Calculated properties

[ωB97M-V without VV10//ωB97X-D3(BJ)] gaseous BiPh, name: phenylbismuth: electric dipole moment = 0.19 D
[rev-vdW-DF2] gaseous Cu(C9H27Si4)(C5H8N2) (C9H27Si4 has SMILES C[Si](C)(C)[Si-]([Si](C)(C)C)[Si](C)(C)C, C5H8N2 has SMILES Cn1[c-][n+](C)cc1), from the crystal with space group C2/c, 4 formula units per primitive cell: electric dipole moment = 9.76 D, mean Cu-C bond length = 1.911 Å, mean Cu-Si bond length = 2.260 Å
[rev-vdW-DF2] gaseous Ga(iPr-guan)(NMe2)2, from the crystal with space group P21/c, 4 formula units per primitive cell: electric dipole moment = 5.17 D, mean Ga-N bond length = 1.937 Å
[PBE0-D3(BJ)] gaseous NbI4: electric dipole moment = 0.00 D, energy of the highest occupied molecular orbital = -6.05 eV, calculated frontier orbital energy gap = 2.16 eV, zero-point vibrational energy (ZPVE) = 7.1 kJ mol⁻¹, S⦵(298 K) = 435 J/(mol K), harmonic ν̃ of the most intense IR band = 261 cm^-1
[ωB97M-V without VV10//ωB97X-D3(BJ)] gaseous GeHMe2Cl, name: chlorodimethylgermane: electric dipole moment = 2.74 D
[ωB97X-D3(BJ)] gaseous CH3Si(CH3)2SiCl3: electric dipole moment = 3.12 D
[scalar-relativistic r2SCAN] free pair of neutral nitrogen and silicon atoms, lowest electronic state found, positive when Si carries the partial positive charge: μ(R = 0.1 Å) = 4.47 D, μ(R = 0.125 Å) = 4.45 D, μ(R = 0.2 Å) = -2.15 D, μ(R = 0.25 Å) = -2.03 D, μ(R = 0.3 Å) = -2.03 D, μ(R = 0.35 Å) = -2.30 D
[PBE0-D3(BJ)] gaseous Ru(chd)(CO)3, chd: 1,3-cyclohexadiene: electric dipole moment = 2.65 D, energy of the highest occupied molecular orbital = -6.57 eV, calculated frontier orbital energy gap = 5.84 eV, zero-point vibrational energy (ZPVE) = 396.4 kJ mol⁻¹, S⦵(298 K) = 462 J/(mol K), harmonic ν̃ of the most intense IR band = 2092 cm^-1